Calculated properties

| Formula | System | Method | Remark | ΔBE(Ti 2p3/2) vs. the substrate peak [eV] |
|---|---|---|---|---|
| hydroxylated anatase TiO2 (001) facet with 4.7 singly coordinated OH groups per nm² | Ti atom (in C3H9O3Ti; bonded to 3 O, and to 2 O of the surface) of the adsorbed product of the step O-H* + Ti(OMe)4 → O-Ti(OMe)3* + MeOH, surface coverage 0.78 nm⁻² | HSE06 ΔSCF on r2SCAN+rVV10 geometries | its lab check passed, but had no case like this; the real surface's full reconstruction is left out; the product may have lower forms; less sure for a transition metal in a compound | -0.54 |